- OH⁻-induced Si–Si bond breaking in water at a Si(OH)F-Si edge position of the H-passivated Si10 cage mimicking Si(100), 3 further explicit waters, etchant at 1 mol/L, associative path: ωB97M-V/SMD//B3LYP-D4 (remark: this method missed its lab check) electronic energy of the reactant complex relative to the isolated reactants -98.6 kJ/mol, E_el(TS1) − E_el(separated reactants) for Si–O bond formation with H transfer -44.0 kJ/mol, electronic energy of INT1 (adduct) relative to the isolated reactants -111.8 kJ/mol, second-transition-state electronic energy ΔE measured from the isolated reactants (Si–Si bond scission) -99.1 kJ/mol, ΔE_elec of INT2 (bond broken, new group on the center) vs. separated reactants -118.4 kJ/mol, electronic energy of TS3 (H transfer) relative to the separated reactants -91.2 kJ/mol